## orthorhombic ordered LaSb$_{0.2}$P$_{0.8}$ (Immm)
r2SCAN+SOC results
density of electronic states g(E) within roughly 0.2 eV on either side of the Fermi level: 0.072 states/eV per atom

## ZnPbO3 (R32)
r²SCAN results
remark: without LO-TO splitting
highest optical phonon frequency at Γ: 577 cm⁻¹

## monoclinic indium aluminum telluride (InAl$_{2}$Te$_{3}$) (C2/m)
HSE06+D3(BJ) results
theoretical VBM–CBM gap: 1.6 eV

## cubic barium gallium niobium oxide (Ba$_{2}$GaNbO$_{6}$) (Fm$\bar{3}$m)
MACE-MPA-0+D3(BJ) (machine-learned potential) results
G$_{VRH}$: 83.34 GPa
Young's modulus (Voigt–Reuss–Hill average): 211.3 GPa
ν$_{VRH}$: 0.268
longitudinal wave speed c$_{L}$ in a polycrystal: 6.290 km s⁻¹
speed of sound (shear waves, polycrystal): 3.542 km s⁻¹
elastic Debye temperature θ$_{D}$: 494.8 K

## rhombohedral silver sodium lanthanum iodide (AgNa$_{2}$LaI$_{6}$) (R3)
GGA-PBEsol results
G$_{VRH}$: 5.35 GPa
Young's modulus (Voigt–Reuss–Hill average): 14.70 GPa
elastic modulus C$_{11}$: 24.95 GPa
elastic modulus C$_{12}$: 14.86 GPa
elastic modulus C$_{13}$: 16.44 GPa

## orthorhombic intermetallic Al$_{5}$Sn (Cmmm)
WC results
theoretical VBM–CBM gap: 0.0 eV

## trigonal cadmium mercury zinc selenide (Cd$_{4}$HgZnSe$_{6}$) (P3m1)
r²SCAN results
cell volume per atom: 28 Å³ per atom

## monoclinic ordered BaCaSi$_{0.5}$Ge$_{0.5}$S$_{4}$ (Pm)
r²SCAN results
Ge–neighbour distance averaged over the 4 closest atoms: 2.201 Å
Si–neighbour distance averaged over the 4 closest atoms: 2.123 Å